DFT results

Calculations on CaMgGaTaO6 [Pc] with r²SCAN yield a cell volume per atom of 10.8 Å³/atom.

Calculations on Ca6NiCu5As6 [Amm2] with HSE06 yield a cell volume per atom of 20.5 Å³/atom.